First-principles data

formula & symmetry & theory & result & measured \\
\hline
monoclinic CdMg2Se3 & Cc & r2SCAN+rVV10 & calculated density 4.11 g cm⁻³; decomposition energy (negative if stable) 17 meV per atom; cohesive energy of the solid 3.39 eV per atom & - \\
Sr7Cu8ZnO16 & Fmm2 & r2SCAN+U & calculated density 5.77 g cm⁻³ & - \\
orthorhombic Se4SnSrZn & Ama2 & DFT (r2SCAN) & calculated density 4.87 g cm⁻³; decomposition energy (negative if stable) 3 meV per atom; cohesive energy of the solid 3.48 eV per atom & Se4SnSrZn (orthorhombic): density = 5.009 g/cm³ (X-ray density) \\
monoclinic FHNaO4PSn & P21/c & r2SCAN+rVV10 & calculated density 3.72 g cm⁻³; decomposition energy (negative if stable) -15 meV per atom; cohesive energy of the solid 4.69 eV per atom & - \\
orthorhombic Ge2NiSr & Cmcm & DFT (r2SCAN) & calculated density 6.13 g cm⁻³; decomposition energy (negative if stable) -8 meV per atom; cohesive energy of the solid 4.10 eV per atom; total DOS at the Fermi energy 0.51 per eV per atom & - \\
tetragonal BHf5N4 & I4/m & DFT (PBEsol) & calculated density 13.47 g cm⁻³; decomposition energy (negative if stable) 14 meV per atom; total DOS at the Fermi energy 0.24 per eV per atom & - \\
rhombohedral Ag4Pd3 & R-3m & DFT (r2SCAN) & calculated density 11.04 g cm⁻³; decomposition energy (negative if stable) 6 meV per atom; cohesive energy of the solid 3.46 eV per atom; total DOS at the Fermi energy 0.43 per eV per atom & - \\
wurtzite magnesium telluride & - & r2SCAN+rVV10 & calculated density 3.77 g cm⁻³; decomposition energy (negative if stable) -493 meV per atom; cohesive energy of the solid 3.19 eV per atom & density = 3.85 g/cm³ (wurtzite); MgTe (phase not stated): cohesive energy = 2.86 eV per atom (heats of formation) \\
rock-salt zirconium carbide & - & DFT (LDA) & calculated density 6.86 g cm⁻³; decomposition energy (negative if stable) -60 meV per atom; total DOS at the Fermi energy 0.15 per eV per atom & density = 6730 kg/m³ \\
orthorhombic Gd3O7Ta & Cmcm & DFT (r2SCAN) & calculated density 8.53 g cm⁻³; decomposition energy (negative if stable) 14 meV per atom; cohesive energy of the solid 7.25 eV per atom & - \\
rhombohedral Co8CuZr3 & R3m & DFT (r2SCAN) & calculated density 8.35 g cm⁻³; cohesive energy of the solid 5.06 eV per atom; total DOS at the Fermi energy 0.94 per eV per atom & - \\
UZr3N4 & P2/c & DFT (r2SCAN) & calculated density 9.30 g cm⁻³; decomposition energy (negative if stable) 38 meV per atom; cohesive energy of the solid 7.04 eV per atom; total DOS at the Fermi energy 0.51 per eV per atom & - \\
monoclinic PZT 40/60 (Pb5Zr2Ti3O15) & Cm & DFT (r2SCAN) & calculated density 7.88 g cm⁻³; decomposition energy (negative if stable) 25 meV per atom; cohesive energy of the solid 5.88 eV per atom & - \\
orthorhombic As4Ba3Bi & Immm & r2SCAN+rVV10 & calculated density 5.73 g cm⁻³; decomposition energy (negative if stable) 44 meV per atom; cohesive energy of the solid 3.69 eV per atom; total DOS at the Fermi energy 0.36 per eV per atom & - \\
orthorhombic AsLa3N2 & Pmmn & DFT (r2SCAN) & calculated density 6.17 g cm⁻³; decomposition energy (negative if stable) 52 meV per atom; cohesive energy of the solid 5.62 eV per atom & - \\
hexagonal Cl2HLa & P63/mmc & r2SCAN+rVV10 & calculated density 3.87 g cm⁻³; decomposition energy (negative if stable) -7 meV per atom; cohesive energy of the solid 4.46 eV per atom & - \\
monoclinic Ba2Cu5Si4 & C2/m & DFT (r2SCAN) & calculated density 5.40 g cm⁻³; decomposition energy (negative if stable) 68 meV per atom; cohesive energy of the solid 4.10 eV per atom; total DOS at the Fermi energy 0.37 per eV per atom & - \\
GdCuSb2 & P4/nmm & DFT (r2SCAN) & calculated density 8.33 g cm⁻³; decomposition energy (negative if stable) -6 meV per atom; cohesive energy of the solid 3.95 eV per atom; total DOS at the Fermi energy 0.31 per eV per atom & - \\
orthorhombic BO6Sc3 & Pnma & DFT (r2SCAN) & calculated density 3.70 g cm⁻³; decomposition energy (negative if stable) 32 meV per atom; cohesive energy of the solid 7.06 eV per atom & - \\
orthorhombic scandium tantalate (ScTaO4) & Cmmm & DFT (r2SCAN) & calculated density 6.76 g cm⁻³; decomposition energy (negative if stable) 52 meV per atom; cohesive energy of the solid 7.32 eV per atom & - \\
Gd3Ir2In4 & P-6 & DFT (r2SCAN) & calculated density 10.58 g cm⁻³; decomposition energy (negative if stable) -13 meV per atom; cohesive energy of the solid 4.72 eV per atom; total DOS at the Fermi energy 0.55 per eV per atom & - \\
tetragonal Pt3Sb & I4/mmm & DFT (r2SCAN) & calculated density 17.46 g cm⁻³; decomposition energy (negative if stable) 79 meV per atom; cohesive energy of the solid 5.08 eV per atom; total DOS at the Fermi energy 0.13 per eV per atom & - \\
monoclinic Cu2O7Sr4 & C2/m & DFT (r2SCAN) & calculated density 4.64 g cm⁻³; decomposition energy (negative if stable) 141 meV per atom; cohesive energy of the solid 4.74 eV per atom & - \\
SnTe2 & P-3m1 & optB88-vdW & calculated density 6.47 g cm⁻³; decomposition energy (negative if stable) 79 meV per atom; total DOS at the Fermi energy 0.58 per eV per atom & - \\